DFT results

Task: estimate the r2SCAN result for neutral zirconium on the platinum site (next to 6 Al and 3 Zr) in hexagonal AlPtZr in P-62c (36-atom supercell).
Answer: mean outward shift of the defect site's first shell of neighbours 0.162 Å and largest shift of a host atom 0.185 Å

Task: estimate the r2SCAN result for neutral cobalt on the zirconium site in hexagonal Co3Si2Zr in P6/mmm (36-atom supercell).
Answer: mean outward shift of the defect site's first shell of neighbours -0.026 Å and largest shift of a host atom 0.175 Å

Task: estimate the r2SCAN result for the neutral titanium vacancy (site 2 of 2) in monoclinic N6NbTi4Zr in P2/m (24-atom supercell).
Answer: mean outward shift of the defect site's first shell of neighbours 0.075 Å and largest shift of a host atom 0.141 Å

Q: What does r2SCAN give for the neutral carbon vacancy in monoclinic CCrHfN in Cm (32-atom supercell)?
A: The mean outward shift of the defect site's first shell of neighbours is 0.062 Å and the largest shift of a host atom is 0.089 Å.

Task: estimate the r²SCAN+rVV10 result for a neutral Te vacancy (next to 3 Mo) in WMo3S6Te2 in Pm (24-atom cell).
Answer: mean outward shift of the defect site's first shell of neighbours -0.071 Å and largest shift of a host atom 0.079 Å

Q: What does r2SCAN give for the neutral cadmium vacancy (site 1 of 2) in orthorhombic Cd3Mg3O8Zn2 in Amm2 (32-atom supercell)?
A: The mean outward shift of the defect site's first shell of neighbours is 0.090 Å and the largest shift of a host atom is 0.160 Å.

Q: What does r2SCAN give for the neutral oxygen vacancy (4-fold site) in rhombohedral As2Ni2O8Sr in R-3 (52-atom supercell) (remark: doubtful: the result may have an error that comes from the set-up or the analysis)?
A: The mean outward shift of the defect site's first shell of neighbours is -0.186 Å.

Task: estimate the rVV10 result for neutral selenium on the antimony site in monoclinic ClSbSe in P21/m (24-atom supercell).
Answer: mean outward shift of the defect site's first shell of neighbours 0.026 Å and largest shift of a host atom 0.362 Å

Task: estimate the PBEsol result for the neutral neodymium vacancy in cubic NdTl3 in Pm-3m (32-atom supercell).
Answer: mean outward shift of the defect site's first shell of neighbours -0.076 Å and largest shift of a host atom 0.076 Å

Q: What does r2SCAN give for neutral palladium on the cadmium site in orthorhombic CaCdPd in Pnma (24-atom supercell)?
A: The mean outward shift of the defect site's first shell of neighbours is -0.047 Å and the largest shift of a host atom is 0.101 Å.

Q: What does PBEsol give for the neutral arsenic vacancy (site 5 of 5) in orthorhombic As5Ga2In4P in Pmm2 (24-atom supercell)?
A: The mean outward shift of the defect site's first shell of neighbours is -0.160 Å and the largest shift of a host atom is 1.144 Å.

Task: estimate the r2SCAN result for a neutral Sb vacancy (8-fold site) in SrZnSb2 in P4/nmm (32-atom cell).
Answer: mean outward shift of the defect site's first shell of neighbours -0.036 Å and largest shift of a host atom 0.062 Å

Task: estimate the r2SCAN result for a neutral Ag vacancy in ScZrIrAg in F-43m (32-atom cell).
Answer: mean outward shift of the defect site's first shell of neighbours -0.098 Å and largest shift of a host atom 0.150 Å

Task: estimate the r2SCAN result for the neutral indium vacancy (site 3 of 4) in trigonal Ag5Au3In4 in P3m1 (48-atom supercell).
Answer: mean outward shift of the defect site's first shell of neighbours -0.092 Å and largest shift of a host atom 0.231 Å

Task: estimate the r2SCAN result for neutral zinc on the arsenic site in hexagonal AsCsZn in P63/mmc (24-atom supercell).
Answer: mean outward shift of the defect site's first shell of neighbours 0.037 Å and largest shift of a host atom 0.039 Å

Task: estimate the r²SCAN+D3(BJ) result for the neutral molybdenum vacancy (next to 5 Se and 1 Te) in monoclinic Mo2Se7Ta2Te in Pm (24-atom supercell).
Answer: mean outward shift of the defect site's first shell of neighbours 0.096 Å and largest shift of a host atom 0.594 Å

Task: estimate the r2SCAN result for a neutral Sn-on-Pd antisite (site 1 of 4) in Pd9AuSn2 in P4/mmm (24-atom cell).
Answer: mean outward shift of the defect site's first shell of neighbours 0.001 Å and largest shift of a host atom 0.009 Å

Task: estimate the r2SCAN result for a neutral N vacancy (next to 1 Al, 4 Sc and 1 Y) in Y3Sc4AlN8 in P2 (32-atom cell).
Answer: mean outward shift of the defect site's first shell of neighbours 0.086 Å and largest shift of a host atom 0.190 Å

Q: What does r2SCAN give for the neutral silver vacancy (site 1 of 3) in monoclinic Ag3In in C2/m (32-atom supercell)?
A: The mean outward shift of the defect site's first shell of neighbours is -0.041 Å and the largest shift of a host atom is 0.085 Å.

Q: What does r2SCAN give for neutral indium on the silver site in tetragonal AgAu2In2Sn in P-4m2 (24-atom supercell)?
A: The mean outward shift of the defect site's first shell of neighbours is 0.033 Å and the largest shift of a host atom is 0.150 Å.

Task: estimate the r2SCAN result for neutral arsenic on the antimony site in trigonal Al4AsP2Sb in P3m1 (72-atom supercell).
Answer: mean outward shift of the defect site's first shell of neighbours -0.141 Å and largest shift of a host atom 0.141 Å

Q: What does r2SCAN give for neutral zirconium on the copper site in trigonal Al3Cu2PdZr3 in P31m (27-atom supercell)?
A: The mean outward shift of the defect site's first shell of neighbours is 0.080 Å and the largest shift of a host atom is 0.205 Å.

Q: What does PBEsol give for neutral iron on the nickel site (next to 4 B, 1 Fe and 10 Ni) in monoclinic B2FeNi3 in C2 (36-atom supercell)?
A: The mean outward shift of the defect site's first shell of neighbours is -0.005 Å and the largest shift of a host atom is 0.044 Å.

Q: What does r2SCAN give for the neutral carbon vacancy (site 3 of 3) in rhombohedral Al2C3Nb2Ti3 in R3m (40-atom supercell)?
A: The mean outward shift of the defect site's first shell of neighbours is 0.046 Å and the largest shift of a host atom is 0.065 Å.

Task: estimate the r2SCAN result for neutral copper on the tungsten site (site 2 of 3) in tetragonal Al10CuIrW4 in P4/mmm (32-atom supercell).
Answer: mean outward shift of the defect site's first shell of neighbours -0.027 Å and largest shift of a host atom 0.102 Å

Q: What does r2SCAN give for the neutral platinum vacancy (4-fold site) in hexagonal Ge3LaPt6Si in P-6m2 (33-atom supercell)?
A: The mean outward shift of the defect site's first shell of neighbours is -0.149 Å and the largest shift of a host atom is 0.245 Å.

Task: estimate the r2SCAN result for the neutral selenium vacancy (site 1 of 3) in monoclinic Sc6Se5Zn in C2/m (36-atom supercell).
Answer: mean outward shift of the defect site's first shell of neighbours -0.014 Å and largest shift of a host atom 0.035 Å

Task: estimate the r2SCAN result for a neutral Pd vacancy in PdSbF6 in Fm-3m (32-atom cell).
Answer: mean outward shift of the defect site's first shell of neighbours 0.063 Å and largest shift of a host atom 0.063 Å

Task: estimate the r2SCAN result for a neutral In vacancy (site 1 of 2) in In3GaTe4 in Cmmm (32-atom cell).
Answer: mean outward shift of the defect site's first shell of neighbours -0.010 Å and largest shift of a host atom 0.155 Å

Q: What does r2SCAN give for a neutral Al vacancy (5-fold site) in Sr3Al11 in Immm (42-atom cell)?
A: The mean outward shift of the defect site's first shell of neighbours is 0.065 Å and the largest shift of a host atom is 0.567 Å.

Q: What does r2SCAN give for the neutral oxygen vacancy (site 1 of 5) in rhombohedral O5Sc2Zn2 in R3m (36-atom supercell)?
A: The mean outward shift of the defect site's first shell of neighbours is -0.047 Å and the largest shift of a host atom is 0.054 Å.

Task: estimate the r2SCAN result for the neutral titanium vacancy (site 1 of 2) in hexagonal AlC2STi4 in P-6m2 (32-atom supercell).
Answer: mean outward shift of the defect site's first shell of neighbours 0.088 Å and largest shift of a host atom 0.089 Å